Computed values

Task: estimate the r2SCAN+rVV10 result for Ag2Ga2STe3 (C2).
Answer: D_calc 5.78 g cm⁻³, decomposition energy ΔEd (compound minus competing phases) 20 meV per atom and atomization energy per atom 3.24 eV atom⁻¹

Q: What does r2SCAN give for a neutral Sc vacancy in Sc3AgGa2 (P-3m1)?
A: The ΔM_tot per vacancy is 0.00 μ_B.

Task: estimate the r2SCAN result for a (21-31)-oriented F3LiPb surface (R3c).
Answer: surface energy per unit area 0.53 J m⁻²

Q: What does HSE06 with spin-orbit coupling where it matters, over all directions give for O2SrZn (Pnma)?
A: The me* is 0.35 m0.

Task: estimate the optB86b-vdW result for SSb2 (P-3m1).
Answer: D_calc 5.63 g cm⁻³, decomposition energy ΔEd (compound minus competing phases) 46 meV per atom and DOS(EF) 0.05 per eV per atom

Task: estimate the r2SCAN+rVV10 for the defects, against the other code's G0W0 band edges result for O10Sn3Ti2 (Cmm2).
Answer: p-type pinning level above the G0W0 valence band edge 1.51 eV and n-type doping limit below the G0W0 CBM -0.10 eV

Task: estimate the HSE06 result for corundum-type Ga2O3.
Answer: calculated minimum vertical gap between the valence and conduction bands 4.95 eV
Experimentally, Ga2O3 (R-3c) has a smallest direct gap of 5.3 eV (α (corundum)).

Q: What does r2SCAN give for a (01-11)-oriented anti-CdI2-type CTa2 surface?
A: The adsorption energy of the undissociated H2 molecule with the r²SCAN meta-GGA is -0.26 eV.

Task: estimate the r2SCAN result for GeOPrZn (P4/nmm).
Answer: volume 19.0 Å^3/atom

Task: estimate the r2SCANh result for LiAg7Ge4Se4S8 (P1).
Answer: calculated Eg^SOC 1.70 eV, D_calc 4.83 g cm⁻³ and decomposition energy ΔEd (compound minus competing phases) 11 meV per atom

Task: estimate the HSE06 with spin-orbit coupling where it matters, at 300 K result for Be2Te3Zn (Imm2).
Answer: valence-band DOS effective mass md* from HSE06 0.43 m0

Q: What does r2SCAN give for Cu2GeSe4Sr (Ama2)?
A: The D_calc is 5.24 g cm⁻³, the decomposition energy ΔEd (compound minus competing phases) is 12 meV per atom and the atomization energy per atom is 3.76 eV atom⁻¹.
In experiments on it, the density is 5.279 g/cm³ (orthorhombic, single crystal, from X-ray cell).

Q: What does r2SCAN give for Co8Rh15S32Ti (R3m)?
A: The volume is 16.9 Å^3/atom.

Q: What does r2SCAN+U give for CuNb18O36Ti5 (P1)?
A: The D_calc is 5.38 g cm⁻³, the decomposition energy ΔEd (compound minus competing phases) is 61 meV per atom and the DOS(EF) is 0.08 per eV per atom.

Q: What does r2SCAN give for Al2Mn2Sb (C2/m)?
A: The total magnetic moment per atom is 0.00 μB per atom.

Q: What does r2SCAN give for C at an interstitial site in GeHf (Pnma)?
A: The binding energy (BE) of one additional C atom is -2.05 eV, the effective volume of one added carbon atom is 8.1 Å3 and the ΔM_tot of the cell on adding one C atom is 0.00 μ_B.